{"compound": "amorphous InGaO_x (In/Ga = 1/5)", "system": "O atom (neighbours Ga at 1.93 Å (which has 6 O), In at 2.04 Å (6 O), In at 2.13 Å (5 O)), defect-free quenched configuration #7, spectral broadening 1 eV, measured ZnO peak used as the energy calibration standard", "method": "r2SCAN with half a core hole", "remark": "not checked against measurements; a learned potential made the glass", "X-ray absorption cross-section σ at O K-edge peak 1 of 3 [Mb]": 0.68, "O K-edge XAS peak cross-section (peak 2 of 3) [Mb]": 0.82, "O K-edge XANES peak cross-section (peak 3 of 3) [Mb]": 1.20}
{"compound": "amorphous GaZnO_x (Ga/Zn = 1/2)", "system": "O atom (of a hydroxyl; neighbours Ga at 1.92 Å (which has 4 O), Zn at 2.08 Å (4 O), Zn at 2.22 Å (5 O); H at 0.970 Å; 0.97 Å from the defect) at interstitial H (charge +1; as a hydroxyl; nearest metals Ga at 2.4 Å, Zn at 2.5 Å, Zn at 2.6 Å, Ga at 2.8 Å and Zn at 3.1 Å), spectrum broadened by 1 eV, photon energies calibrated using the experimental ZnO peak", "method": "r2SCAN with half a core hole", "remark": "not checked against measurements; a learned potential made the glass", "oxygen K-shell absorption cross-section σ at the spectrum's only peak [Mb]": 1.44}
{"compound": "amorphous In-Ga oxide (In:Ga = 2:1)", "system": "O atom (neighbours Ga at 1.94 Å (which has 4 O), In at 2.17 Å (5 O), In at 2.18 Å (6 O), In at 2.24 Å (6 O)), defect-free, quenched sample 5, rearranged to a lower form, 1 eV broadening, energy scale calibrated to ZnO's measured peak", "method": "LAK with a full core hole on r2SCAN geometries", "remark": "not checked against measurements; a learned potential made the glass", "X-ray absorption cross-section σ at O K-edge peak 1 of 2 [Mb]": 1.57, "O K-edge XAS peak cross-section (peak 2 of 2) [Mb]": 0.68}
{"compound": "amorphous InGaO_x (In/Ga = 1/1)", "system": "O atom (neighbours In at 2.03 Å (which has 5 O), In at 2.04 Å (6 O), In at 2.10 Å (6 O)), defect-free quenched configuration #7, spectral broadening 1 eV, measured ZnO peak used as the energy calibration standard", "method": "r2SCAN with a full core hole", "remark": "not checked against measurements; a learned potential made the glass", "X-ray absorption cross-section σ at O K-edge peak 1 of 2 [Mb]": 0.92, "O K-edge XAS peak cross-section (peak 2 of 2) [Mb]": 0.86}
{"compound": "In-Ga-Zn oxide (amorphous, 2:1:3 metal atomic ratio)", "system": "O atom (neighbours Ga at 2.01 Å (which has 4 O), Ga at 2.01 Å (4 O), Zn at 2.06 Å (4 O), Zn at 2.14 Å (4 O); 2.21 Å from the defect) at an O vacancy (charge +2; the missing O was bonded to 1 In, 1 Ga and 2 Zn; nearest metals Zn at 2.1 Å, Zn at 2.2 Å, In at 2.4 Å, Ga at 2.5 Å and In at 3.0 Å), spectrum broadened by 1 eV, photon energies calibrated using the experimental ZnO peak", "method": "r2SCAN with half a core hole", "remark": "not checked against measurements; a learned potential made the glass", "oxygen K-shell absorption cross-section σ at the spectrum's only peak [Mb]": 1.92}
{"compound": "In-Ga-Zn oxide (amorphous, 1:3:2 metal atomic ratio)", "system": "O atom (neighbours Ga at 1.80 Å (which has 5 O), Zn at 2.00 Å (5 O), In at 2.12 Å (5 O); 3.04 Å from the defect) at an O vacancy (charge +2; the missing O was bonded to 2 Ga and 1 Zn; nearest metals Ga at 1.9 Å, Zn at 2.1 Å, Ga at 2.6 Å, Ga at 3.2 Å and Zn at 3.3 Å), spectrum broadened by 1 eV, photon energies calibrated using the experimental ZnO peak", "method": "r2SCAN with half a core hole", "remark": "not checked against measurements; a learned potential made the glass", "X-ray absorption cross-section σ at O K-edge peak 1 of 2 [Mb]": 1.06, "O K-edge XAS peak cross-section (peak 2 of 2) [Mb]": 1.02}
{"compound": "amorphous In-Ga oxide (In:Ga = 1:2)", "system": "O atom (neighbours Ga at 2.05 Å (which has 5 O), In at 2.13 Å (4 O), Ga at 2.14 Å (6 O), In at 2.17 Å (6 O)), defect-free, quenched sample 1, 1 eV broadening, energy scale calibrated to ZnO's measured peak", "method": "r2SCAN with half a core hole", "remark": "not checked against measurements; a learned potential made the glass", "X-ray absorption cross-section σ at O K-edge peak 1 of 3 [Mb]": 0.96, "O K-edge XAS peak cross-section (peak 2 of 3) [Mb]": 0.83, "O K-edge XANES peak cross-section (peak 3 of 3) [Mb]": 1.00}
{"compound": "In-Ga-Zn oxide (amorphous, 1:1:4 metal atomic ratio)", "system": "O atom (of a hydroxyl; neighbours Zn at 1.97 Å (which has 4 O), Zn at 2.08 Å (5 O), Zn at 2.21 Å (5 O); H at 0.976 Å; 0.98 Å from the defect) at interstitial H (charge +1; as a hydroxyl; nearest metals Zn at 2.4 Å, Zn at 2.5 Å, Zn at 2.5 Å, Zn at 2.7 Å and In at 3.2 Å), spectrum broadened by 1 eV, photon energies calibrated using the experimental ZnO peak", "method": "r2SCAN with half a core hole", "remark": "not checked against measurements; a learned potential made the glass", "X-ray absorption cross-section σ at O K-edge peak 1 of 2 [Mb]": 1.29, "O K-edge XAS peak cross-section (peak 2 of 2) [Mb]": 1.26}
{"compound": "amorphous In-Ga-Zn oxide (In:Ga:Zn = 2:3:1)", "system": "O atom (of a hydroxyl; neighbours Ga at 1.90 Å (which has 5 O), In at 2.09 Å (6 O); H at 0.983 Å; 0.98 Å from the defect) at interstitial H (charge +1; as a hydroxyl; nearest metals Ga at 2.5 Å, Ga at 2.6 Å, Ga at 2.6 Å, Zn at 2.7 Å and In at 2.8 Å), 1 eV broadening, energy scale calibrated to ZnO's measured peak", "method": "r2SCAN with a full core hole", "remark": "not checked against measurements; a learned potential made the glass", "X-ray absorption cross-section σ at O K-edge peak 1 of 2 [Mb]": 0.78, "O K-edge XAS peak cross-section (peak 2 of 2) [Mb]": 1.16}
{"compound": "In-Ga-Zn oxide (amorphous, 3:1:1 metal atomic ratio)", "system": "O atom (neighbours In at 1.99 Å (which has 4 O), In at 2.12 Å (5 O), In at 2.13 Å (6 O)), defect-free quenched configuration #6, spectral broadening 1 eV, measured ZnO peak used as the energy calibration standard", "method": "r2SCAN with half a core hole", "remark": "not checked against measurements; a learned potential made the glass", "X-ray absorption cross-section σ at O K-edge peak 1 of 3 [Mb]": 1.12, "O K-edge XAS peak cross-section (peak 2 of 3) [Mb]": 0.95, "O K-edge XANES peak cross-section (peak 3 of 3) [Mb]": 0.54}
{"compound": "low-density amorphous InGaZnO₄ (5.53 g/cm³)", "system": "O atom (of a hydroxyl; neighbours Zn at 1.96 Å (which has 5 O), Ga at 2.10 Å (5 O), Zn at 2.40 Å (5 O); H at 0.973 Å; 0.97 Å from the defect) at interstitial H (charge +1; as a hydroxyl; nearest metals Zn at 2.4 Å, Ga at 2.7 Å, Zn at 2.8 Å, Ga at 2.8 Å and Zn at 2.9 Å), spectrum broadened by 1 eV, photon energies calibrated using the experimental ZnO peak", "method": "r2SCAN with half a core hole", "remark": "not checked against measurements; a learned potential made the glass", "X-ray absorption cross-section σ at O K-edge peak 1 of 2 [Mb]": 0.95, "O K-edge XAS peak cross-section (peak 2 of 2) [Mb]": 1.27}
{"compound": "amorphous In-Zn oxide (In:Zn = 2:1)", "system": "O atom (neighbours In at 2.09 Å (which has 4 O), In at 2.17 Å (6 O), In at 2.24 Å (6 O), In at 2.31 Å (6 O)), defect-free, quenched sample 1, 1 eV broadening, energy scale calibrated to ZnO's measured peak", "method": "LAK with a full core hole on r2SCAN geometries", "remark": "not checked against measurements; a learned potential made the glass", "X-ray absorption cross-section σ at O K-edge peak 1 of 2 [Mb]": 0.91, "O K-edge XAS peak cross-section (peak 2 of 2) [Mb]": 0.86}
{"compound": "amorphous Ga-Zn oxide (Ga:Zn = 1:5)", "system": "O atom (neighbours Zn at 1.92 Å (which has 4 O), Zn at 1.94 Å (4 O), Zn at 1.99 Å (4 O), Zn at 2.03 Å (4 O)), defect-free, quenched sample 6, 1 eV broadening, energy scale calibrated to ZnO's measured peak", "method": "r2SCAN with half a core hole", "remark": "not checked against measurements; a learned potential made the glass", "X-ray absorption cross-section σ at O K-edge peak 1 of 3 [Mb]": 0.96, "O K-edge XAS peak cross-section (peak 2 of 3) [Mb]": 1.35, "O K-edge XANES peak cross-section (peak 3 of 3) [Mb]": 0.55}
{"compound": "amorphous GaZnO_x (Ga/Zn = 1/1)", "system": "O atom (neighbours Ga at 1.87 Å (which has 4 O), Ga at 1.93 Å (3 O), Zn at 2.10 Å (4 O); 2.94 Å from the defect) at an O vacancy (charge 0; the missing O was bonded to 2 Ga and 1 Zn; nearest metals Ga at 1.2 Å, Ga at 1.6 Å, Zn at 2.1 Å, Zn at 2.8 Å and Ga at 3.2 Å), spectrum broadened by 1 eV, photon energies calibrated using the experimental ZnO peak", "method": "LAK with a full core hole on r2SCAN geometries", "remark": "not checked against measurements; a learned potential made the glass", "X-ray absorption cross-section σ at O K-edge peak 1 of 2 [Mb]": 1.42, "O K-edge XAS peak cross-section (peak 2 of 2) [Mb]": 0.75}
{"compound": "amorphous InGaO_x (In/Ga = 3/1)", "system": "O atom (neighbours In at 2.07 Å (which has 6 O), In at 2.09 Å (6 O), In at 2.19 Å (6 O)), defect-free quenched configuration #8, spectral broadening 1 eV, measured ZnO peak used as the energy calibration standard", "method": "r2SCAN with half a core hole", "remark": "not checked against measurements; a learned potential made the glass", "X-ray absorption cross-section σ at O K-edge peak 1 of 4 [Mb]": 0.95, "O K-edge XAS peak cross-section (peak 2 of 4) [Mb]": 0.81, "O K-edge XANES peak cross-section (peak 3 of 4) [Mb]": 0.49, "oxygen K-edge X-ray absorption cross section at peak 4 of 4 [Mb]": 0.46}
{"compound": "In-Ga-Zn oxide (amorphous, 3:2:1 metal atomic ratio)", "system": "O atom (neighbours Ga at 1.83 Å (which has 4 O), Zn at 2.12 Å (5 O), In at 2.19 Å (5 O), Zn at 2.21 Å (5 O)), defect-free quenched configuration #8, spectral broadening 1 eV, measured ZnO peak used as the energy calibration standard", "method": "LAK with a full core hole on r2SCAN geometries", "remark": "not checked against measurements; a learned potential made the glass", "X-ray absorption cross-section σ at O K-edge peak 1 of 2 [Mb]": 1.23, "O K-edge XAS peak cross-section (peak 2 of 2) [Mb]": 0.43}